Computed values

compound; symmetry; case; functional; remark; result
aluminium (Al); Fm3̄m; complex formed by two interstitial hydrogen atoms, supercell of 108 lattice sites, H–H distance 1.93 Å, 3 shared host neighbours, the two H having 4 and 6 Al neighbours respectively; RPBE on rescaled r2SCAN geometries; not checked against measurements; binding energy Eb (positive values indicate an attractive interaction) -0.095 eV
Ga adatom on free-standing 1L 1H-MoSe₂ with a V_Mo + 3V_Se defect complex of adjacent sites, cut from the upper face; -; -; RPBE on r2SCAN+rVV10 geometries; the same calculation in r2SCAN+rVV10 missed its lab check; "adsorption energy at the most stable site, relative to the isolated atom (positive = bound) 2.41 eV; energy at the penetration transition state, referenced to the free atom -1.71 eV; energy at the most stable site relative to an adatom on the pristine sheet -1.83 eV; transition-state energy of through-layer migration, adatom on the pristine layer as reference -1.13 eV"
elemental ruthenium (Ru); P6₃/mmc; interstitial O paired with Si substituting for Ru, 96-site cell, d_pair = 3.19 Å, 2 host neighbors in common, CN(O–Ru) = 4; RPBE on rescaled r2SCAN geometries; "not checked against measurements; may not be converged with the k-mesh"; binding energy Eb (positive values indicate an attractive interaction) -0.028 eV
nickel monosilicide (NiSi); Pnma; defect complex of Ge_Si with off-centre C_Ni, MnP-type structure, 96-site supercell, pair separation 3.04 Å, lattice-site separation 2.39 Å, no shared host neighbors, C coordinated by 4 Si and 1 Ni; r²SCAN; "not checked against measurements; may include binding to the vacancy beside C"; binding energy Eb (positive values indicate an attractive interaction) 0.142 eV
elemental rhodium (Rh); Fm3̄m; pair of substitutional manganese atoms on the Rh sublattice, AFM pair configuration, d = 2.71 Å vs 2.69 Å on the ideal lattice, 4 host neighbors in common, 108-site cell; r²SCAN; "this method missed its lab check on indium's pairs in Cu and Ag; this functional magnetizes the host in some of these cells, perhaps spuriously"; binding energy Eb (positive values indicate an attractive interaction) -0.022 eV
molybdenum (Mo); Im3̄m; substitutional Cu-Cl pair (both on Mo sites), supercell of 108 sites, pair distance 2.87 Å, ideal sites 3.15 Å apart, 4 shared host neighbours; PBEsol on rescaled r2SCAN geometries; the same calculation in r2SCAN missed its lab check on indium's pairs in Cu and Ag; binding energy Eb (positive values indicate an attractive interaction) 0.394 eV
one O atom on free-standing graphene with a six-atom hole (one ring) whose 6 rim atoms each carry one F; -; -; HSE06-D3(BJ) on r2SCAN+rVV10 geometries; barely checked against measurements; "adsorption energy at the most favorable site (isolated-atom reference, positive if exothermic) 2.53 eV; deepest-site energy referenced to half the gas-phase O₂ energy, negative if favorable 0.15 eV; energy relative to an adatom on the pristine sheet, at its deepest site -0.93 eV"
copper (Cu); Fm3̄m; interstitial C paired with Ni substituting for Cu, 4.03 Å pair in a 108-site cell, 1 host atom common to both first shells, C–Cu coordination number 6; PBEsol on rescaled r2SCAN geometries; "not checked against measurements; may not be converged with the k-mesh"; binding energy Eb (positive values indicate an attractive interaction) -0.007 eV
Cr on free-standing pristine 1L 1H-MoS₂ under +4% biaxial strain (tensile); -; -; HSE06+rVV10 on r2SCAN+rVV10 geometries; the same calculation in r2SCAN+rVV10 missed its lab check; "adsorption energy at the most stable site, relative to the isolated atom (positive = bound) 1.88 eV; energy at the penetration transition state, referenced to the free atom 0.06 eV"